At the HSE06 level, an iodine atom occupying a tellurium lattice site in A15 Nb3Te (substitution level 1/8) shows a DOS near E_F (about ±0.4 eV) of 0.427 states/eV per atom.